Crystal	System	Theory	Remark	Result
CH<sub>2</sub>CHCH<sub>2</sub>(ads) → CH<sub>2</sub>CH(ads) + CH<sub>2</sub>(ads) on PtSi(011) with Si termination, axes b < a < c	-	harmonic transition-state theory on r2SCAN+rVV10//rev-vdW-DF2	the same calculation in rev-vdW-DF2 missed its lab check on barriers	log10 of the forward rate coefficient in s⁻¹ at 200 °C -6.9; log10 of the forward rate coefficient in s⁻¹ at 300 °C -3.2; log10 of the forward rate coefficient in s⁻¹ at 400 °C -0.6; log₁₀(k_−1/s⁻¹), reverse step, per site with θ = 1 for each reacting adsorbate, T = 300 °C 2.5
amorphous phase of In-Ga-Zn-O with 2:1:2 cation stoichiometry	O atom (neighbours In at 2.13 Å (which has 5 O), In at 2.20 Å (6 O), In at 2.22 Å (5 O), In at 2.52 Å (6 O); 2.34 Å from the defect) at an O vacancy (charge +2; the missing O was bonded to 3 In and 1 Zn; nearest metals In at 2.1 Å, Zn at 2.1 Å, In at 2.3 Å, In at 2.7 Å and In at 3.3 Å), spectral broadening 1 eV, measured ZnO peak used as the energy calibration standard	LAK with a full core hole on r2SCAN geometries	such values missed their lab check; a learned potential made the glass	onset energy of the oxygen K-edge NEXAFS spectrum at the 0.25 Mb level 530.89 eV; O K-edge absorption centroid position in the 528–548 eV window 538.20 eV; location of the 1st of 4 maxima in the O K-edge absorption cross-section 532.7 eV; E<sub>peak</sub> (O K-edge XAS, 2nd of 4 peaks) 535.4 eV; energy of the 3rd of 4 peaks in the O K-edge XAS spectrum 538.4 eV; energy position of peak 4 of 4 in the O K-edge X-ray absorption near-edge structure 543.0 eV
NEt3 adsorbed on TiN(111), with a full layer of O in the places of the next N	non-dissociative adsorption, θ = 1.08 nm⁻²	vdW-DF2	not checked against measurements; an idealized termination; a bond of the surface opens	adsorption energy, negative when adsorption is favourable -1.65 eV
a free-standing (100) film of 8 cation layers cut from tetragonal (P42/nmc) ZrO2	indexed on a 3.6 × 3.6 × 5.2 Å cell, with 3 HCl taken up on each face per 37 Å² cell	PBEsol on r2SCAN+rVV10 geometries	not checked against measurements; some molecules are loosely bound and turn easily; sensitive to the arrangement of H	unsigned vacuum potential jump ΔV<sub>vac</sub> between opposite faces 0.00 eV
CN on Cu(111)	in-plane cell area 0.9 nm²	RPBE//rev-vdW-DF2	at best metastable in rev-vdW-DF2	mean energy of formation per adspecies at a surface density of 11.1 nm⁻², relative to CH<sub>4</sub>(g), NH<sub>3</sub>(g) and H<sub>2</sub>(g) 4.00 eV; mean energy of formation per adspecies at a surface density of 13.3 nm⁻², relative to CH<sub>4</sub>(g), NH<sub>3</sub>(g) and H<sub>2</sub>(g) 4.45 eV
Cl-covered Si(001)-2×1	reaction GeH4(g) + Cl* → H* + GeH3Cl(g) (exchange with a surface group; the two bonds swap partners) at a surface Ge atom next to Ge, A = 2.36 nm² per surface cell	transition-state theory on RPBE//r2SCAN+rVV10	not checked against measurements	lg(r/s⁻¹) per free surface site, gas → TS, 1 Torr, 400 °C -13.1; lg(r/s⁻¹) per free surface site, gas → TS, 1 Torr, 600 °C -9.4; lg(r/s⁻¹) per free surface site, gas → TS, 1 Torr, 800 °C -7.0; lg(r/s⁻¹) per free surface site, gas → TS, 1 Torr, 1000 °C -5.4
vacant N site close to the coherent, pseudomorphic Al<sub>0.25</sub>Ga<sub>0.75</sub>N/GaN(0001) interface	depth 4.2 Å in GaN, interface 1 = Ga-polar (0001) GaN meeting Al<sub>0.25</sub>Ga<sub>0.75</sub>N, 4 Ga nearest neighbours	hybrid DFT (HSE06)	one site in one model; this method missed its lab check	disproportionation energy U_eff for 2 D^q → D^(q+1) + D^(q−1), q = +2 -0.10 eV; disproportionation energy U_eff for 2 D^q → D^(q+1) + D^(q−1), q = +1 2.68 eV; disproportionation energy U_eff for 2 D^q → D^(q+1) + D^(q−1), q = 0 0.06 eV
gas-phase reaction Mo(acac)3 → Mo(CH3C(O)CHC(CH2)O)(acac)2 + H	acac: acetylacetonate	r2SCAN+rVV10//PBE0-D3(BJ)	not checked against measurements	Δ<sub>r</sub>H(298 K) 327.6 kJ/mol